Simulation summary

formula; space group; case; theory; remark; result
body-centered tetragonal In; -; substitutional Nb dopant (Nb_In), 1 out of 32; r²SCAN; -; near-Fermi-level density of states (DOS, window half-width ≈ 0.4 eV) 0.445 states/eV per atom
Mg2ScCu intermetallic; No. 12; Cd substitutional on Mg (Cd_Mg) (12-fold site), 1 out of 16; r²SCAN; -; near-Fermi-level density of states (DOS, window half-width ≈ 0.4 eV) 0.631 states/eV per atom
D019 MoCo3; -; -; GGA-PBEsol; -; "near-Fermi-level density of states (DOS, window half-width ≈ 0.4 eV) 0.908 states/eV per atom; DOS spin polarization near EF -1.33 %; largest single-site spin moment (m_max) 0.315 Bohr magnetons"
Mg2La4HgSn intermetallic; No. 47; -; OFR2; doubtful: the cell isn't fully relaxed; near-Fermi-level density of states (DOS, window half-width ≈ 0.4 eV) 0.952 states/eV per atom
Au6Ag2Zn3 intermetallic; No. 12; Hg substitutional on Ag (Hg_Ag), 1 out of 6; HSE06; -; near-Fermi-level density of states (DOS, window half-width ≈ 0.4 eV) 0.213 states/eV per atom
Mg2FeCo3; R-3m; -; HISS; doubtful: the result may owe much to the strain of another method's geometry; "near-Fermi-level density of states (DOS, window half-width ≈ 0.4 eV) 0.215 states/eV per atom; DOS spin polarization near EF 12.56 %; largest single-site spin moment (m_max) 3.280 Bohr magnetons"
BaRuIn3 intermetallic; No. 166; -; HISS; -; near-Fermi-level density of states (DOS, window half-width ≈ 0.4 eV) 0.466 states/eV per atom
Ca2Zn7Ga intermetallic; No. 115; -; GGA-PBEsol; -; near-Fermi-level density of states (DOS, window half-width ≈ 0.4 eV) 0.420 states/eV per atom
Ni8Au intermetallic; No. 139; -; r²SCAN; -; "near-Fermi-level density of states (DOS, window half-width ≈ 0.4 eV) 1.182 states/eV per atom; DOS spin polarization near EF -75.61 %; largest single-site spin moment (m_max) 0.822 Bohr magnetons"
NiAs-type AlAs; P63/mmc; -; r²SCAN; doubtful; near-Fermi-level density of states (DOS, window half-width ≈ 0.4 eV) 0.181 states/eV per atom
CaAg2Sn2; Fmmm; -; GGA-PBEsol; -; near-Fermi-level density of states (DOS, window half-width ≈ 0.4 eV) 0.360 states/eV per atom
IrB; Pnma; -; OFR2; doubtful; near-Fermi-level density of states (DOS, window half-width ≈ 0.4 eV) 0.139 states/eV per atom
TiTaIr2 intermetallic; No. 123; Mo substitutional on Ta (Mo_Ta), 1 out of 8; r2SCAN+D3(BJ); -; near-Fermi-level density of states (DOS, window half-width ≈ 0.4 eV) 0.579 states/eV per atom
zirconium tungsten molybdenum nitride (ZrWMoN2); No. 9; -; HSE06; -; near-Fermi-level density of states (DOS, window half-width ≈ 0.4 eV) 0.276 states/eV per atom
CaCuO2; P4/mmm; Nb substituting for Cu, 1 in 8; r²SCAN; -; near-Fermi-level density of states (DOS, window half-width ≈ 0.4 eV) 0.190 states/eV per atom
Cs3Bi2 intermetallic; No. 15; -; rMS-RPBEl; -; near-Fermi-level density of states (DOS, window half-width ≈ 0.4 eV) 0.903 states/eV per atom